First-principles data

| Compound | Space group | lab value | Theory | Result |
|---|---|---|---|---|
| Na$_2$AgBiBr$_6$ | R3, No. 146 | - | r²SCAN+rVV10 | calculated minimum direct band gap 3.13 eV; calculated E$_{gap}$ with SO coupling 2.01 eV |
| MgCdTeSe | I212121 | - | DFT-HSE06 | calculated minimum direct band gap 2.18 eV; calculated E$_{gap}$ with SO coupling 1.94 eV; calculated smallest direct gap including spin–orbit coupling (SOC) 1.94 eV |
| CsRb4CuSb2 | R-3m | - | DFT-HSE06 | calculated minimum direct band gap 1.84 eV; calculated E$_{gap}$ with SO coupling 1.40 eV; calculated smallest direct gap including spin–orbit coupling (SOC) 1.70 eV |
| Cs2NaYbBr6 | Fm-3m | - | DFT-HSE06 | calculated minimum direct band gap 2.63 eV |
| RbLi6TaO6 | R-3m | - | DFT-HSE06 | calculated minimum direct band gap 6.37 eV; calculated E$_{gap}$ with SO coupling 6.05 eV; calculated smallest direct gap including spin–orbit coupling (SOC) 6.30 eV |
| Fe2Ti2O7 | C2/m | Fe2Ti2O7 (phase not stated): optical gap 2.5 eV | GW (G₀W₀@r²SCAN) | calculated minimum direct band gap 3.23 eV; calculated E$_{gap}$ with SO coupling 3.19 eV; Z$_{VBM}$ 0.71; spectral weight of the quasiparticle peak at the CBM 0.63 |
| C$_{16}$H$_{14}$ | C2/c, No. 15 | - | r²SCAN+rVV10 | calculated minimum direct band gap 5.17 eV |
| beta-RuP4 | P-1 | band gap 0.64 eV (h, triclinic, powder, 400 to 550 K, thermal gap, twice the resistivity activation energy, resistivity vs temperature) | DFT-HSE06 | calculated minimum direct band gap 2.13 eV; calculated E$_{gap}$ with SO coupling 1.92 eV |
| ZrNAt | Pmmn | - | DFT-HSE06 | calculated minimum direct band gap 1.55 eV; calculated E$_{gap}$ with SO coupling 0.95 eV; calculated smallest direct gap including spin–orbit coupling (SOC) 0.95 eV |
| TlAg2PdF8 | Cmmm | - | DFT-HSE06 | calculated minimum direct band gap 1.66 eV |
| manganese(II) niobate (MnNb$_2$O$_6$) | C2/m, No. 12 | - | r²SCAN+U | calculated minimum direct band gap 2.87 eV |
| SrMg$_2$MnN$_4$ | Pmn2$_1$, No. 31 | - | DFT-HSE06 | calculated minimum direct band gap 1.42 eV |